| Crystal | System | Functional | Remark | Transition level above valence band of orthorhombic HfO2 (+1/0) [eV] |
|---|---|---|---|---|
| interstitial hydrogen close to the interface of o-HfO₂(100) with amorphous SiO₂ | host a-SiO₂, depth from interface 1: 0.9 Å, bonded neighbors: 1 O at q = +1, 1 Si at q = -1 | r2SCAN meta-GGA | one site in one model; one charge is only metastable; the H stays a proton, with its electrons on the stack's own atoms; the same calculation in HSE06 missed its lab check | 4.94 |